DFT results

crystal	space group	functional	result
Ga2RuO6	Pnnm	r2SCAN	volumetric mass density 5.17 g/cm³; energy relative to the most stable decomposition products 139 meV/atom; cohesion energy 4.65 eV per atom
hexagonal KOsBeH₇	P6₃mc, No. 186	r2SCAN	cell volume per atom 11.2 Å3/atom
rhombohedral SrGe₂Si₂O₇	R3̄, No. 148	r2SCAN	modulus of rigidity (G) 38 GPa; Young's modulus E 97 GPa
MgGa2C2	P3	r2SCAN	volumetric mass density 4.15 g/cm³; energy relative to the most stable decomposition products 23 meV/atom; cohesion energy 4.59 eV per atom; DOS(EF) 0.14 per eV per atom
Cs2PtI4Cl2	C2/m	derived from r2SCAN and from the RPA on the volume (on r2SCAN's orbitals)	relative shrinkage in the random-phase approximation (RPA) 5.4 %
GaMo3N5	Pna21	r2SCAN	heat of formation -0.51 eV per atom
monoclinic YBiCo₂Se₅	P2₁/m, No. 11	r2SCAN+U+rVV10	calculated direct gap Eg^dir 1.64 eV
TiV3O8	P1	r2SCAN+U	cell volume per atom 11.6 Å3/atom